HfTi2Cu2NiAl3 in Amm2; AM05; volume: 14.7 Å³/atom